Within BEEF-vdW, the (110) surface of MoP (molybdenum phosphide) in I4$_1$md (6.8 Å thick film) is found to have a workfunction of 4.57 eV.
Within r2SCAN+SOC, the (100) surface of MgPd$_8$ in I4/mmm (12.4 Å thick film) is found to have a workfunction of 4.63 eV.
Within r2SCAN meta-GGA, the (0001) surface of Sc$_2$Ni$_6$Si in P$\bar{3}$m1 (5.3 Å thick film) is found to have a workfunction of 4.65 eV.
A neutral Se vacancy (site 3 of 3) in a sheet of V2Se3 (30-atom cell) was studied in r2SCAN meta-GGA, where its workfunction equals 5.01 eV.
Within r2SCAN+SOC, the (100) surface of YTi2Rh2 in I4/mmm (6.3 Å film) is found to have a workfunction of 3.83 eV.
Within r2SCAN meta-GGA, the (11-20) surface of Mg4PtSi2 in R-3m (11.0 Å film) is found to have a workfunction of 3.98 eV.
Within DFT (PBEsol), the (100) surface of TiNb7 in I4/mmm (6.9 Å film) is found to have a workfunction of 4.71 eV.
Within DFT (PBEsol), the (110) surface of Y3PdCu2 in P4/mmm (4.9 Å film) is found to have a workfunction of 3.10 eV.
The (010) surface of GdSi in Pnma (7.7 Å film) was studied in DFT (PBEsol), where its workfunction equals 3.26 eV.
The (101) surface of Nb$_5$CrMn$_4$ in P4/mmm (11.9 Å thick film) was studied in DFT (PBEsol), where its workfunction equals 4.05 eV.
The (100) surface of Au$_3$Sn$_2$ in Fdd2 (8.6 Å thick film) was studied in r2SCAN meta-GGA, where its workfunction equals 4.51 eV.
Within r2SCAN meta-GGA, the (001) surface of Mg$_2$PdSn$_2$ in I4$_1$/amd (4.9 Å thick film) (remark: doubtful) is found to have a workfunction of 3.96 eV.
The (110) surface of Ru$_2$PtNiAl$_4$ in P4/mmm (8.5 Å thick film) was studied in vdW-DF3-opt1, where its workfunction equals 5.04 eV.
Within MS-PBEl, the (010) surface of SnGeTe$_3$ in Ima2 (18.9 Å thick film) (remark: doubtful) is found to have a workfunction of 4.34 eV.
Within rVV10, a sheet of ZrV2SnSe8 in C2 (1 layer) is found to have a workfunction of 5.64 eV.
The (110) surface of half-Heusler ZrNiGe in F$\bar{4}$3m (10.3 Å thick film) was studied in vdW-DF, where its workfunction equals 3.57 eV.
The (100) surface of NiCu$_2$Al in I4/mmm (7.0 Å thick film) was studied in DFT (PBEsol), where its workfunction equals 4.61 eV.
Within vdW-DF2, the (110) surface of CoAgCu in C2/m (10.1 Å thick film) is found to have a workfunction of 4.55 eV.
Within HSE06 hybrid DFT, the (100) surface of Y$_2$Rh$_2$Zn in C2/c (9.5 Å thick film) is found to have a workfunction of 3.25 eV.
The (100) surface of CaCo$_2$SiP in I4mm (7.6 Å thick film) was studied in DFT (PBEsol), where its workfunction equals 4.21 eV.
The (101) surface of Sc$_5$ZrAu$_4$ in P4/mmm (9.8 Å thick film) was studied in HSE06 hybrid DFT, where its workfunction equals 3.79 eV.
Within SG4, the (101) surface of Zr$_4$CoPd in P4/mcc (6.2 Å thick film) is found to have a workfunction of 3.53 eV.
Within DFT (PBEsol), the (101) surface of Ag$_5$Se$_4$ in I4/m (11.8 Å thick film) (remark: doubtful: the cells may differ in a second way, such as a distortion that only some of them made, so their differences needn't come from the stated change) is found to have a workfunction of 5.28 eV.
The (110) surface of Nb$_2$CrRu in P4/mmm (8.7 Å thick film) was studied in DFT (PBEsol), where its workfunction equals 4.59 eV.
Within r2SCAN+SOC, the (10-10) surface of LaRhGa in P-62m (18.4 Å film) is found to have a workfunction of 2.54 eV.
The (110) surface of MgY$_2$Sc in P4mm (7.4 Å thick film) was studied in r2SCAN+D3(BJ)-ATM, where its workfunction equals 3.10 eV.
Within HSE06 hybrid DFT, the (110) surface of Fe$_4$PtNi in Pmmm (6.2 Å thick film) is found to have a workfunction of 4.72 eV.
A (0001) slab of ScZr$_3$In$_3$ (around 12 Å in thickness, indices relative to the ordered structure's axes, outermost In exchanged for Ga) was studied in HSE06 hybrid DFT (remark: doubtful: this k-mesh is coarse for a metal), where its workfunction equals 3.83 eV.
Within r2SCAN meta-GGA, the (100) surface of Fe$_2$Co$_2$Al$_7$ in C2/m (8.9 Å thick film) is found to have a workfunction of 4.02 eV.
The (110) surface of AgAuSn in F-43m (6.8 Å film) was studied in mBEEF, where its workfunction equals 4.56 eV.
Within r2SCAN meta-GGA, the (10$\bar{1}$0) surface of Ti$_3$Co$_2$Ga$_3$ in P$\bar{6}$2m (22.8 Å thick film) is found to have a workfunction of 4.07 eV.
The (100) surface of SrNi$_2$Ga$_2$ in P4/nmm (4.2 Å thick film) was studied in DFT (PBEsol), where its workfunction equals 2.38 eV.